We ran r2SCAN+U on trigonal Gd2Ge2WSiO12 (#149) (remark: the magnetic order is undecided) and found that its magnetic moment per atom is 0.78 μB per atom. We ran PBE on orthorhombic Li2BaSn (#59) and found that its volume is 28.6 Å3/atom. We ran PBE on LaBe2 (P6/mmm) and found that its formation energy is 0.25 eV/atom. We ran r2SCAN+rVV10 on PbBiTe2Br (Pnma) and found that its volume is 35.4 Å3/atom. When BaSrAuBi (F-43m) is calculated with r2SCAN, the q_Bader(Au) is -1.10 e. When MoNi6Rh2 (P-31m) is calculated with PBE, the largest site-resolved magnetic moment is 0.13 μB, the saturation magnetisation μ_0M_s is 0.09 T, the magnitude of the spin polarization at the Fermi level is 13 % and the ferromagnetic stabilization energy relative to the lowest competing magnetic order is 0.2 meV per magnetic atom. We ran r2SCAN+D4 with independent particles and HSE06's gap, at 589 nm on orthorhombic ordered AuBr0.25Cl0.75 (#25) (gap: HSE06, wavelength: 589, thickness: 500) and found that its refractive index at 589 nm (for photon energies below the direct gap) is 2.38 and its Δn at 589 nm (for hν < direct Eg) is 0.220. When CaCd2AsP (P2/m) is calculated with HSEsol, the calculated minimum direct band gap is 1.27 eV, the D_calc is 5.44 g cm⁻³ and the formation energy ΔEcp relative to the most competing phases is 4 meV atom⁻¹. We ran r2SCAN+rVV10 on tetragonal Na2Mn5As4 (#121) and found that its largest site-resolved magnetic moment is 4.28 μB, its saturation magnetisation μ_0M_s is 0.25 T and its ferromagnetic stabilization energy relative to the lowest competing magnetic order is -369.3 meV per magnetic atom. We ran r2SCAN on HfZrIr (Fmmm) and found that its magnetic moment per atom is 0.00 μB per atom. We ran r2SCAN+rVV10 on orthorhombic ordered Ba0.5Sr0.5Cl2 (#31) and found that its formation energy is -2.97 eV/atom. When tetragonal YAl2As (#123) is calculated with r2SCAN, the volume is 20.1 Å3/atom. When RbZr2N3 (I4/mmm) is calculated with PBE, the volume is 16.2 Å3/atom. When orthorhombic aluminum trifluoride (#65) is calculated with r2SCAN, the D_calc is 2.81 g cm⁻³, the formation energy ΔEcp relative to the most competing phases is 50 meV atom⁻¹ and the cohesive energy per atom is 5.38 eV/atom. Experiment gives AlF3 (R-3c) a cohesive energy of 510 kcal/mol, or 5.53 eV per atom (298 K). Experiment gives AlF3 (trigonal, R-3c) a density of 3.1 g/cm³. We ran r2SCAN on Hf6InPb (P4/mmm) and found that its volume is 22.1 Å3/atom. We ran r2SCAN+rVV10 on CoMoBr3Cl2 (P-1) and found that its D_calc is 4.35 g cm⁻³, its formation energy ΔEcp relative to the most competing phases is 51 meV atom⁻¹ and its cohesive energy per atom is 3.43 eV/atom. We ran r2SCAN+rVV10 on rhombohedral Ca2C6S (#166) and found that its D_calc is 2.56 g cm⁻³, its formation energy ΔEcp relative to the most competing phases is 9 meV atom⁻¹, its cohesive energy per atom is 6.57 eV/atom and its DOS at the Fermi level is 0.16 per eV per atom. We ran PBE on tetragonal LaNiSi (#109) and found that its D_calc is 6.09 g cm⁻³, its formation energy ΔEcp relative to the most competing phases is -28 meV atom⁻¹, its cohesive energy per atom is 5.24 eV/atom and its DOS at the Fermi level is 0.80 per eV per atom. We ran HSE06 on trigonal Li3BrCl2 (#164) and found that its calculated minimum direct band gap is 6.38 eV, its D_calc is 2.64 g cm⁻³ and its formation energy ΔEcp relative to the most competing phases is 33 meV atom⁻¹. We ran r2SCAN+U+rVV10 on trigonal Rb3Fe2Cl9 (#164) and found that its D_calc is 3.21 g cm⁻³ and its formation energy ΔEcp relative to the most competing phases is -28 meV atom⁻¹. We ran r2SCAN on tetragonal K2ZnPH (#107) and found that its formation energy is -0.21 eV/atom. When orthorhombic LaLuTeSe2 (#63) is calculated with r2SCAN, the volume is 29.3 Å3/atom. When K4Al3Si3O12Cl sodalite is calculated with an optimally tuned hybrid, the calculated energy band gap is 9.31 eV. When rhombohedral NaScS2 (#166) is calculated with DD-RSH-CAM, the calculated energy band gap is 3.46 eV.